Formula  Case  Method  Remark  Minimum segregation energy over all sites, relative to the most stable bulk Ir site (negative if bound) [eV]
cobalt at a Σ5 coincidence-site-lattice symmetric tilt boundary in fcc Ir, (310) plane and [001] tilt axis  segregant areal density 1.07 nm^-2  RPBE  the same calculation in r2SCAN missed its lab check; the solute's site lies off the boundary plane  -0.08